First-principles data

| formula | symmetry | system | method | remark | result |
|---|---|---|---|---|---|
| dissociation of adsorbed HCHO into CH2* and O* on Al-terminated θ-CuAl2(001) | - | - | rev-vdW-DF2 | - | C–O distance in the transition state, breaking bond 2.24 Å; ν‡ (magnitude of the imaginary frequency, fixed slab) 273 1/cm; net Bader charge of the adsorbate at the transition state -2.17 e; ZPVE correction to the forward barrier height -0.10 eV |
| Ba-doped polar orthorhombic ZrO2 (Pca2₁) with Ba on 3.12% of cation sites and charge-compensating vacancies on 1.56% of O sites | - | ε = +3% (biaxial), (111) film, Zr31BaO63 SQS supercell, uniform P reversal, spacer and polar layers trading places | r²SCAN+rVV10 | not checked against measurements | reaction energy of polarization switching, E_final − E_initial, without dopant rearrangement 12.9 meV per formula unit; ferroelectric polarization Ps along c, half of the total reversal 2P_s 39.6 μC/cm²; spontaneous polarization along the film normal 22.2 μC/cm² |
| the gas-phase reaction SiH3(dmae) → SiH3 + dmae | - | dmae: 2-dimethylaminoethoxo | a collision-limit estimate on r²SCAN-D4//PBE0-D3(BJ) | not checked against measurements | log10 of the upper limit to the high-pressure-limit rate constant (s⁻¹) at 200 °C -25.3; log10 of the upper limit to the high-pressure-limit rate constant (s⁻¹) at 300 °C -17.5; log10 of the upper limit to the high-pressure-limit rate constant (s⁻¹) at 400 °C -12.0 |
| β-Si3N4(10-10) with 4.5 NH2 and 4.5 NH per nm² | - | Cl atom (bonded to Hf; one of 4 alike) of intact adsorbed HfCl4, coverage 0.76 per nm² | r²SCAN ΔSCF on r²SCAN+rVV10 geometries | its lab check passed, but had no case like this | Cl 2p3/2 core-level binding energy (CLBE, from the surface's pre-adsorption vacuum level, aligned to one measured peak) 202.62 eV |
| gaseous CHF2CN | - | name: difluoroacetonitrile | ωB97M-V//ωB97X-D3(BJ) | not checked against measurements; the ion is at best metastable; a dipole-bound anion wouldn't show in this basis | adiabatic electron affinity (anion strongly elongated) -0.18 eV |
| CdTe | F-43m | cleavage on the (111) plane, with a stepped cut in a cell of 9.27 × 9.27 Å at 60° | r²SCAN+rVV10 on r²SCAN geometries | not checked against measurements; may depend on the slab's thickness | ideal work of separation to form two relaxed surfaces in the most favorable configuration found with r2SCAN 0.931 J m-2 |
| the reaction MoOCl3* + AlH2* → AlH2Cl* + MoOCl2* on Mo(110) | - | - | optB88-vdW//rev-vdW-DF2 | this method puts whole depositions too far uphill | energy change of the surface reaction, each species adsorbed on its own -0.20 eV |
| reaction [Zn(H2O)6]²⁺ + H2PO2⁻ ⇌ [Zn(H2PO2)(H2O)5]⁺ + H2O in aqueous solution | - | ligand, in any protonation state: hypophosphite | ωB97M-V/C-PCM//B3LYP-D4 with no outer waters | the same calculation in ωB97M-V/SMD missed its lab check | log K for binding at 25 °C 10.1 |
| the reaction (CH3)2NNH2* → CH3N(CH2)NH2* + H* on Mo/N-terminated β-Mo2N(001) | - | - | rev-vdW-DF2 | this method missed its lab check | reaction barrier measured from the adsorbed reactant 0.63 eV; apparent activation energy relative to the gas-phase reactant -1.22 eV |
| bare Mo(110) versus amorphous SiO2 with 4.1 OH per nm² | - | initial uptake of bis(ethylbenzene)molybdenum after the inhibitor 3-hexyne (100 Pa; a full layer wherever it stays), precursor at 10 Pa | transition-state theory on optB88-vdW//r²SCAN+rVV10 (no better than guessing on published processes) | r2SCAN+rVV10 missed its lab check on sticking probabilities; first steps on ideal surfaces, not a film's selectivity; one patch of a glass that a learned potential made; the limits are for a further step that takes 1 s or no time; the slab has a lower form; this approach missed its lab check on selectivity; uptake on Mo(110) is rough; uptake on SiO2 is rough | lower bound on the orders of magnitude by which uptake is faster on Mo(110) than on SiO2 at 150 °C -18.0; lower bound on the orders of magnitude by which uptake is faster on Mo(110) than on SiO2 at 250 °C -13.7; lower bound on the orders of magnitude by which uptake is faster on Mo(110) than on SiO2 at 350 °C -11.6; upper limit of the log10 uptake-rate ratio Mo(110)/SiO2 at 150 °C -14.9; upper limit of the log10 uptake-rate ratio Mo(110)/SiO2 at 250 °C -9.4; upper limit of the log10 uptake-rate ratio Mo(110)/SiO2 at 350 °C -5.7 |
| wurtzite gallium nitride | P6_3mc | interstitial rhodium (Rh_{i}), total spin moment of 1 μB in the 0 charge state and 0 μB in the -1 charge state, with a metastable structure in the 0 charge state | DFT-HSE06 | such barriers missed their lab check, and real ones can be far lower | classical barrier for electron capture at charge state 0 (configuration-coordinate diagram) 0.01 eV; Marcus electron-capture barrier, q = 0 0.01 eV; ΔEb for h⁺ capture (Marcus), initial charge state -1 1.73 eV |
| gas-phase reaction Zr(MeCp)Et3 → Zr(MeCp)HEt2 + C2H4 | - | - | transition-state theory on ωB97M(2)//ωB97M-V | not checked against measurements; the saddle lies below the separated products | log10 of the HPL rate constant k∞ in s⁻¹ at 200 °C 1.2; log10 of the HPL rate constant k∞ in s⁻¹ at 300 °C 3.2; log10 of the HPL rate constant k∞ in s⁻¹ at 400 °C 4.6 |
| H-covered Si(100) at 13.5 H atoms/nm², starting from the clean p(2×2) buckled-dimer surface | - | surface unit cell of 1.18 nm² | r²SCAN+rVV10 | a rebuilt layer, which a real surface needn't reach; from a provisional projection | avg. ICOHP (Si–Si back bonds, intact), before modification, surface Si binding 1 added H -5.31 eV; avg. ICOHP (Si–Si back bonds, intact), after modification, surface Si bound to 1 added H -5.54 eV |
| gaseous Os(OH)3 | - | name: trihydroxoosmium | ωB97M-V//ωB97X-D3(BJ) | a ground state's spin is unsure | E(anion//anion) − E(anion//neutral) -0.18 eV |
| step in which adsorbed CH3N(CH3)CHCN(CH3)CH3 and adsorbed O react to give adsorbed CH3N(CH2)CHCN(CH3)CH3 and adsorbed OH on Co(0001) | - | - | r²SCAN+rVV10//rev-vdW-DF2 | the same calculation in rev-vdW-DF2 missed its lab check | activation energy Ea (reference: reactants adsorbed separately) 1.17 eV |
| gaseous Se(OH)⁺ | - | triplet, cation of: hydroxoselenium | ωB97X-D3(BJ) | - | ZPE 0.337 eV |
| InGaZnO4 in the amorphous phase | - | O atom (bonded to 1 In, 1 Ga and 1 Zn; 3.90 Å from the defect) at interstitial H (charge +1; as a hydroxyl; nearest metals Ga at 2.3 Å, In at 2.7 Å, In at 2.8 Å, Ga at 2.8 Å and In at 3.0 Å) | LAK on r²SCAN geometries | such values missed their lab check; a learned potential made the glass | NQCC C_Q for ¹⁷O 4.29 MHz |
| single magnesium adatom on suspended monolayer ZrS2 (1T polytype) without defects | - | - | rev-vdW-DF2 on r²SCAN+rVV10 geometries | not checked against measurements; may not be converged | out-of-plane migration barrier through the layer from the landing site 3.37 eV |
| loss of one H atom from adsorbed CH2CHC(O)CHCCC to the Ir(211) surface, leaving CH2CC(O)CHCCC* and H* | - | - | RPBE//rev-vdW-DF2 | not checked against measurements | energy change of the surface reaction, each species adsorbed on its own -0.12 eV |
| a-HfO2 (6.7 OH/nm²) | - | C atom (bonded to 3 H and Si; one of 3 alike) of intact adsorbed SiMe3(OMe), surface coverage 0.84 nm⁻² | r²SCAN on r²SCAN+rVV10 geometries | one small patch, and a learned potential made the glass | ground-state Bader charge of C -0.63 e; Bader charge on core-ionised C, counting the hole's positive charge -1.43 e; screening electrons gained by the adsorbate with the core hole (Bader count, which overstates charge transfer) 0.09; initial-state C 1s CLS range over like atoms (max − min) 0.36 eV |
| CHNH2 on the Hf/N-terminated (100) surface of HfN | - | - | rev-vdW-DF2 | this method missed its lab check | formation energy referenced to gas-phase CH4, NH3 and H2 1.56 eV |
| gaseous SiHClBr | - | name: bromochlorosilyl radical | binary-encounter-Bethe (BEB) theory on Hartree-Fock orbitals with an ωB97M-V threshold | not checked against measurements | peak total electron-impact ionisation cross-section 10.4 Å²; energy of the electron-impact ionisation cross-section maximum 64 eV |
| V_O–N complex near the a-Al2O3/bixbyite In2O3(001) interface | - | 0.0 Å away from interface 1, within the bixbyite In2O3 | DFT-HSE06 | one site in one model; this method missed its lab check | isotropic 14N hyperfine splitting constant of the atom bearing the most spin density, in the 0 charge state 29.4 MHz |
| Si-alloyed polar Pca2₁ HfO2 with Si on 6.25% of cation sites | - | ε = +2% (biaxial), (111) film, Hf30Si2O64 SQS supercell, uniform P reversal, spacer and polar layers trading places | DFT-PBEsol | the same calculation in r2SCAN+rVV10 missed its lab check; the polar phase is strongly distorted; another path to the same state is lower; real films switch at far lower fields | forward-switching intrinsic Ec, from the steepest gradient of the energy–polarization path 7.3 MV/cm; intrinsic Ec from the steepest slope of the path (backward) 13.6 MV/cm |